DFT results

r2SCAN meta-GGA predicts that Nb₉O (211) (Im3̄m) has a surface energy per unit area of 2.32 J/m².

r2SCAN meta-GGA gives the (0001) surface of YRh5 (P6/mmm) a surface energy per unit area of 2.11 J/m².

r2SCAN meta-GGA predicts that Ta₂C₃ (310) (I4̄3d) has a surface energy per unit area of 0.94 J/m².

r2SCAN meta-GGA predicts that BeAgLiSiS₄ (301) (I4̄) has a surface energy per unit area of 0.57 J/m².

r2SCAN+rVV10 predicts that the (100) surface of Cd6SnSe4S4 (P-42m) has a surface energy per unit area of 0.61 J/m².

r2SCAN meta-GGA predicts that CuZr₂N (0001) (P6₃/mmc) has a surface energy per unit area of 1.61 J/m².

r2SCAN meta-GGA predicts that Ti₂Cr₂N₅ (001) (C2/m) has a surface energy per unit area of 1.32 J/m².

r2SCAN meta-GGA predicts that InNiCu₂ (001) (Cmcm) (spin-paired calculation) has a surface energy per unit area of 1.30 J/m².

r2SCAN+rVV10 gives the (10-14) surface of BaHfAs2 (R-3m) a surface energy per unit area of 0.64 J/m².

r2SCAN+rVV10 predicts that CuAgSrGeS₄ (001) (I4̄) has a surface energy per unit area of 0.50 J/m².

r2SCAN meta-GGA gives Sn₂NaI₄Br (110) (Cmcm) a surface energy per unit area of 0.04 J/m².

r2SCAN meta-GGA gives AgY₄Ge₂Si₃ (101̄1) (R3̄m) a surface energy per unit area of 1.20 J/m².

r2SCAN meta-GGA gives Cu₂SrGeSe₄ (100) (Ama2) a surface energy per unit area of 0.50 J/m².

r2SCAN meta-GGA predicts that In₄IrCa (011) (Pmma) has a surface energy per unit area of 0.86 J/m².

r2SCAN meta-GGA predicts that MgSrPI (011̄2) (P3m1) has a surface energy per unit area of 0.36 J/m².

r2SCAN meta-GGA gives ZrCaO₃ (011̄2) (R3̄) a surface energy per unit area of 1.18 J/m².

r2SCAN meta-GGA predicts that Sn₂₃Sr₇Sb₂O₃₂ (11̄0) (P1) has a surface energy per unit area of 0.36 J/m².

r2SCAN meta-GGA predicts that ZnPd₃NiBa₅ (021) (Cmc2₁) (spin-paired calculation) has a surface energy per unit area of 0.39 J/m².

r2SCAN meta-GGA predicts that KAlC₂N₄ (111) (P4̄n2) has a surface energy per unit area of 0.53 J/m².

r2SCAN+rVV10 predicts that the (321) surface of Th2InSb (Fm-3m) has a surface energy per unit area of 0.95 J/m².

r2SCAN meta-GGA predicts that Gd₃SiO₅N (221) (Cmc2₁) (remark: may be polar) has a surface energy per unit area of 1.23 J/m².

r2SCAN+rVV10 gives the (101) surface of chalcopyrite ZnSnP2 (I-42d) a surface energy per unit area of 0.94 J/m².

DFT (PBEsol) predicts that MoO₃-II (001) (P2₁/m) has a surface energy per unit area of 0.01 J/m².

r2SCAN meta-GGA gives In₂₆WLiP₂₆ (201) (Cm) a surface energy per unit area of 0.82 J/m².

r2SCAN meta-GGA predicts that WTa₂C₃ (101̄0) (P6₃mc) has a surface energy per unit area of 2.84 J/m².

r2SCAN meta-GGA gives Cs₃C₁₄ (001) (C2/m) (different surface termination) a surface energy per unit area of 0.40 J/m².

DFT (PBEsol) gives Sn₂Ta (010) (Fddd) a surface energy per unit area of 1.41 J/m².

r2SCAN meta-GGA predicts that the (100) surface of Al3TaO7 (P-1) has a surface energy per unit area of 1.07 J/m².

r2SCAN meta-GGA predicts that AlY₂C (202̄1) (P6₃/mmc) (remark: perhaps lowered by a distortion) has a surface energy per unit area of 0.77 J/m².

r2SCAN meta-GGA gives the (310) surface of Th3Co3Sb4 (I-43d) a surface energy per unit area of 1.15 J/m².

r2SCAN+rVV10 predicts that InLi₃Se₂Cl₂ (101) (P4̄m2) has a surface energy per unit area of 0.54 J/m².

r2SCAN+rVV10 gives the (001) surface of Er2RhSi2B (Fddd) a surface energy per unit area of 2.02 J/m².